Simulation summary

PET-OMAD-S (machine-learned potential) predicts that cubic LiCo₂Ge (Fm3̄m) (remark: without LO-TO splitting) has a highest zone-center phonon frequency of 504 cm⁻¹.

GGA-PBEsol predicts that orthorhombic Sb₂Te₅ (Fdd2) has a density of 5.403 g/cm³, a mean distance to the nearest neighbour of 2.881 Å, a lattice constant a of 15.50 Å, a lattice constant b of 34.06 Å, a lattice constant c of 4.106 Å and a mean distance from the Te site to its first shell of neighbours of 2.903 Å.